r2SCAN predicts that 1T-SiS2 (P-3m1) has a magnetic moment per atom of 0.00 μB per atom. PBE gives ScMg2 (P-3m1) a magnetic moment per atom of 0.13 μB per atom.